{"formula": "scandium at a Σ5 (001) twist boundary in body-centered cubic molybdenum", "case": "substitutional at Mo site, 2.01 solute atoms/nm²", "xc": "r2SCAN", "minimum Sc-Mo internuclear distance [Å]": 2.77, "q_Bader(Sc solute) [e]": 1.43, "grain boundary expansion relative to the clean boundary, measured along the boundary normal [Å]": 0.09}